First-principles data

compound & space group & system & functional & remark & result \\
\hline
an antiparallel bilayer of HfSe2 sliding from AbC AcB to AbC BaC stacking & - & at -4% biaxial strain, sites lettered from the bottom, anions in capitals & r2SCAN+rVV10 & not checked against measurements & lattice parameter fixed to that of the isolated monolayer at the same strain 3.598 Å; change in the electrostatic potential discontinuity, top-side minus bottom-side vacuum -164.8 mV; 2D switchable OOP polarization (half the absolute change in dipole moment per area) 0.730 pC/m; E$_{b}$ 18.40 meV/Å²; activation energy for interlayer sliding 12.07 meV per unit cell; barrier height per unit area along the sliding path 1.076 meV/Å² \\
α-quartz SiO2 & P3221 & B on Si's site next to interstitial Cu, charge +1, spin 1/2, about C1 symmetry, nucleus: Cu with 3 O at 1.84 to 2.00 Å and 1 B at 2.53 Å, part of the defect and with the most spin & r2SCAN on HSE06 geometries & - & spin density integrated over the atom's Voronoi cell 0.679 electrons \\
amorphous Al$_{2}$O$_{3}$ film surface with an areal OH density of 7.2/nm² & - & benzenethiol adsorbed, A = 1.11 nm² per cell & transition-state theory on HSE06-D3(BJ)//r2SCAN+rVV10 & not checked against measurements; one patch of a glass that a learned potential made; the slab has a lower form & Arrhenius E$_{des}$ for intact molecular desorption at 250 °C 1.09 eV; log10(k$_{des}$/s⁻¹) for molecular desorption at 150 °C 4.5; log10(k$_{des}$/s⁻¹) for molecular desorption at 250 °C 7.0; log10(k$_{des}$/s⁻¹) for molecular desorption at 350 °C 8.7; log10(k$_{des}$/s⁻¹) for molecular desorption at 450 °C 9.9 \\
the aqueous equilibrium [Cu(H2O)4]⁺ + C6H4NO2⁻ ⇌ [Cu(C6H4NO2)(H2O)] + 3 H2O & - & ligand, in any protonation state: picolinate & ωB97M-V/C-PCM//B3LYP-D4 with no outer waters & the same calculation in ωB97M-V/SMD missed its lab check; a structure keeps a stray imaginary mode & log10 K$_{assoc}$ at T = 25 °C 12.7 \\
the aqueous equilibrium [Co(H2O)6]²⁺ + I⁻ ⇌ [CoI(H2O)5]⁺ + H2O & - & - & LC-ωPBE-D3(BJ)/SMD//B3LYP-D4 with no outer waters & the same calculation in ωB97M-V/SMD missed its lab check; the method's mean absolute error on like measurements is 8.8 log units & log10 K$_{assoc}$ at T = 25 °C 4.1 \\
pristine molybdenum (110) substrate & - & C atom (bonded to 2 C and N, and to Mo of the surface) of intact adsorbed aniline, 0.89 nm⁻² coverage & r2SCAN ΔSCF on r2SCAN+rVV10 geometries & its lab check passed, but had no case like this & carbon 1s electron binding energy below the Fermi level after calibration against a single experimental peak 285.83 eV \\
Cl atom adsorbed on Ru(0001) at a B precoverage of 23.6 nm⁻² & - & in-plane cell area 1.02 nm² & r2SCAN+rVV10//rev-vdW-DF2 & the same calculation in rev-vdW-DF2 missed its lab check on clean surfaces; the surface itself rearranges; the layer has a lower arrangement that the search missed; the search may have missed a lower arrangement of the layer & binding energy to the surface (negative if bound) -3.33 eV; adsorption energy relative to that on the clean surface (positive = destabilized) 0.87 eV \\
SiClI/HfSi(210) (Si termination, lattice parameters b < c < a) & - & - & rev-vdW-DF2 & this method missed its lab check & energy of formation from HCl(g), SiH$_{4}$(g), HI(g) and H$_{2}$(g) -3.08 eV \\
the reaction Mo(NH)F3* → MoNF3* + H* on Mo/N-terminated β-Mo2N(001) & - & - & harmonic transition-state theory on optB88-vdW//rev-vdW-DF2 & the same calculation in rev-vdW-DF2 missed its lab check on barriers & base-10 logarithm of the forward reaction rate constant in s⁻¹ at 200 °C 2.6; base-10 logarithm of the forward reaction rate constant in s⁻¹ at 300 °C 4.5; base-10 logarithm of the forward reaction rate constant in s⁻¹ at 400 °C 5.8; 300 °C reverse rate constant per site at unit coverages, log10(k/s⁻¹) 3.7 \\
amorphous InGaZnO$_{4}$ generated with a cooling rate of 270 K/ps & - & interstitial H (charge 0; as H on metal; nearest metals Zn at 1.7 Å, Zn at 1.7 Å, Zn at 2.6 Å, Zn at 2.7 Å and Zn at 3.0 Å) & HSE06 on r2SCAN geometries & not checked against measurements; a learned potential made the glass; this form is never the stable one in HSE06 & standard deviation of the full EPR spectrum due to In, Ga and H hyperfine splittings 11.8 mT; rms width of the whole ESR spectrum from In, Ga and H hyperfine coupling with the dominant nucleus omitted 3.1 mT; spin PR (fraction of the ~170-atom supercell) 0.037 \\
gaseous RuF3(OH) & - & name: trifluoro(hydroxo)ruthenium & ωB97M-V//ωB97X-D3(BJ) & a ground state's spin is unsure; spin-contaminated & O 2p character of the vertically ionized orbital 73 %; Ru 4d character of the vertically ionized orbital 21 %; F 2p character of the vertically ionized orbital 5 %; r.m.s. radius of the orbital that loses an electron on vertical ionisation 1.3 Å \\
elementary step SiFI* → SiF* + I* on Si-terminated MoSi$_{2}$(10$\bar{1}$1) (hexagonal phase) & - & - & RPBE//rev-vdW-DF2 & the surface itself rearranges & intrinsic activation energy of the surface step, from the adsorbed reactant 0.32 eV \\